{"compound": "hydroxylated α-cristobalite SiO2(101) with 4.9 single silanols per nm²", "system": "reaction O-Ni(acac)* + H2 → O-NiH* + Hacac (co-reactant's ligand exchange; following O-H* + Ni(acac)2 → O-Ni(acac)* + Hacac; the grafted Ni is bonded to one O and one OH of the surface), surface supercell of 1.63 nm²", "method": "r²SCAN+rVV10", "d(H–O) at the TS (bond formed) [angstrom]": 1.13, "d(Ni–H) at the TS (bond formed) [angstrom]": 1.59, "TS bond length of the H–H bond that is cleaved [angstrom]": 1.16, "transition-state interatomic distance of the Ni–O bond broken in the reaction, smaller of two values [angstrom]": 1.93, "TS bond length of the longer of the two Ni–O bonds that are cleaved [angstrom]": 2.60, "lower bound on the imaginary vibrational wavenumber of the transition state [cm⁻¹]": 150}
{"compound": "hydroxylated monoclinic HfO2(-111) surface with terminal and bridging OH densities of 2.3 and 2.3 nm⁻², respectively", "system": "reaction O-H* + O-Zr(OH)3* → (O)2Zr(OH)2* + H2O (condensation; following O-H* + ZrCl4 → O-ZrCl3* + HCl and then O-ZrCl3* + H2O → O-ZrCl2(OH)* + HCl and then O-ZrCl2(OH)* + H2O → O-ZrCl(OH)2* + HCl and then O-ZrCl(OH)2* + H2O → O-Zr(OH)3* + HCl; the grafted Zr is bonded to two O and one OH of the surface), surface supercell of 1.31 nm²", "method": "r²SCAN+rVV10", "d(H–O) at the TS (bond formed) [angstrom]": 1.16, "transition-state interatomic distance of the O–H bond broken in the reaction [angstrom]": 1.30, "transition-state interatomic distance of the Zr–O bond broken in the reaction [angstrom]": 2.19, "lower bound on the imaginary vibrational wavenumber of the transition state [cm⁻¹]": 710}